DFT results

Within rev-vdW-DF2, Ir(acac)3 adsorbed on Si-terminated IrSi(011) (axes b < a < c) (acac: acetylacetonate) is found to have a shortest bond from adsorbate C to surface Ir of 2.17 Å, a shortest bond from adsorbate O to surface Si of 1.76 Å, a shortest bond from adsorbate C to surface Si of 1.99 Å, a longest C-C bond length within the adsorbate of 1.53 Å, a longest Ir-O bond length within the adsorbate of 2.06 Å and a longest C-O bond length within the adsorbate of 1.50 Å.
Within rev-vdW-DF2, cyclo[CCCH$_{2}$CH$_{2}$CCCH$_{2}$CH](ads) on Ir(211) is found to have a shortest bond from adsorbate C to surface Ir of 2.05 Å and a longest C-C bond length within the adsorbate of 1.58 Å.
CH$_{2}$OH adsorbed on the Al/Ir-terminated IrAl(110) surface was studied in rev-vdW-DF2, where its shortest bond from adsorbate C to surface Ir equals 2.12 Å, its shortest bond from adsorbate O to surface Al equals 1.95 Å, its C-H bond length within the adsorbate equals 1.10 Å, its C-O bond length within the adsorbate equals 1.52 Å and its O-H bond length within the adsorbate equals 0.98 Å.